HSE06 gives W2GeSi3 [P4/mmm, no. 123] a V/N of 13.8 A^3/atom.